r²SCAN predicts that Sr2BN2(N3) (P-6m2) has a D_calc of 2.93 g/cc, an E_hull (compound itself excluded from the hull) of 42 meV/atom and a cohesive energy of the solid of 5.02 eV/atom.